formula; space group; case; functional; remark; calculated E_gap [eV]; observed
BaFeF4; Cmc21; ferromagnetic (001) planes stacked antiferromagnetically; WC; doubtful: the gap is so narrow that the bands may be crossed or inverted; 0.09; -
zinc-blende GaAs; F-43m; on the lattice of AlAs; PBE; -; 0.21; unstrained GaAs (sphalerite, F-43m): band gap = 1.42 eV (298 K)